{"compound": "ferroelectric LiNbO3", "system": "+3% biaxial strain in the (0001) plane, other dimensions held", "method": "HSE06@PBE", "computed smallest direct gap [eV]": 5.348, "expt.": "unstrained LiNbO3 (R3c): smallest direct gap 3.8 eV (single crystal, optical absorption)"}
{"compound": "IrCo3Si4", "space_group": "R3, #146", "system": "-3% biaxial strain in the (0001) plane", "method": "GFN1-xTB (tight binding)", "volume [Å³ per atom]": 12.0}
{"compound": "GeTiO3", "space_group": "Pm-3m, #221", "method": "PBE", "lowest optical phonon at the zone centre (negative if imaginary) [cm⁻¹]": -239.9}
{"compound": "WMoO6", "space_group": "Imma, #74", "method": "MACE-MPA-0 (machine-learned potential)", "remark": "without LO-TO splitting", "top optical phonon [cm⁻¹]": 986}
{"compound": "Cd2Zn3O5", "space_group": "R3m", "method": "SevenNet-l3i5 (machine-learned potential)", "volume [Å³ per atom]": 14.1}
{"compound": "Si3As4", "space_group": "Fd-3m", "method": "r2SCAN", "density [g/cm³]": 4.596, "mean distance to the nearest neighbour [Å]": 2.434, "lattice constant a [Å]": 10.35, "mean distance from the As site to its 4 nearest neighbours [Å]": 2.474}
{"compound": "CoAuGeSi", "space_group": "Pmn21, #31", "system": "-1.2% biaxial strain in the (010) plane", "method": "PBEsol", "longest distance from Au to its first shell of neighbours [Å]": 2.902, "strain normal to the (010) plane [%]": 1.394}
{"compound": "Pt3Pd3Si2", "space_group": "Pmmm, #47", "system": "on the lattice of Pt3Ni3Si2", "method": "PBE", "mean distance to the nearest neighbour [Å]": 2.607, "mean distance from the Pd site to its 12 nearest neighbours [Å]": 2.633}